GeIrO$_{4}$ [P2/m]; r²SCAN; density 7.75 g/cm³; cohesive energy 4.89 eV/atom